Calculated properties

Within DFT (PBE), the (001) surface plane of ordered Ge₀.₅Si₀.₅O₂ (P2/c) (9.3 Å thick layer) is found to have an ionization potential of 7.44 eV.
P_{S} in a sheet of InS (5.56% P-doped) was studied in DFT (PBEsol), where its ionization potential equals 6.05 eV.
Within DFT (PBE), the (11-20) surface plane of ordered Cd₀.₈Hg₀.₂S₀.₂Se₀.₈ (R3m) (8.6 Å thick layer) is found to have an ionization potential of 5.57 eV.
Within DFT-LDA, the (001) surface plane of BaTeO₃ (P2₁/m) (20.3 Å thick layer) is found to have an ionization potential of 5.36 eV.
Within PBE+D3(BJ), the (11-20) surface plane of wurtzite BP (7.9 Å thick layer) is found to have an ionization potential of 5.62 eV.
In experiments on GaTe (C2/m), the ionisation energy is 4.95 eV. Within PBE+D3(BJ), a sheet of GaTe (R3m) (3 layers) (remark: doubtful) is found to have an ionization potential of 4.71 eV.
Within PBE0@PBE, the (11-20) surface plane of Ba₂HF₃ (R3m) (6.6 Å thick layer) is found to have an ionization potential of 5.04 eV.
Within DFT-LDA, a 2D form of GeSb₂Se₂Te₂ (R3m) (1-layer slab) (remark: doubtful) is found to have an ionization potential of 5.78 eV.
The (11-20) surface of wurtzite CuCl (P63mc) (7.4 Å film) was studied in HSE06 hybrid DFT, where its ionization potential equals 6.52 eV.
A sheet of SiGe3H (with Br for the outermost H) was studied in vdW-DF, where its ionization potential equals 5.26 eV.
Within DFT (PBEsol), the (010) surface of GeSiN2O (Cm) (4.5 Å film) is found to have an ionization potential of 6.32 eV.
The (010) surface of MgZnO2 (Cm) (6.6 Å film) was studied in DFT (PBE), where its ionization potential equals 5.73 eV.
Within DFT (PBE), a (001) film of TiO2 (about 9 Å thick, with S for the outermost O) is found to have an ionization potential of 6.13 eV.
Within DFT (PBEsol), the (11-20) surface plane of InVC₂ (R3m) (8.5 Å thick layer) is found to have an ionization potential of 4.15 eV.
The (010) surface plane of ordered In₀.₂Ga₀.₄Al₀.₄As (Cm) (6.2 Å thick layer) was studied in r2SCAN meta-GGA, where its ionization potential equals 5.40 eV.
Within PW91, the (11-20) surface plane of CaCd₂As₂ (P-3m1) (6.7 Å thick layer) is found to have an ionization potential of 4.45 eV.